Calculated properties

| crystal | space group | functional | volume [Å3/atom] |
|---|---|---|---|
| Mg₄K₄SbAs₃ | No. 107 | DFT-LDA | 26.5 |
| AlInAsSb | No. 160 | DFT-LDA | 22.4 |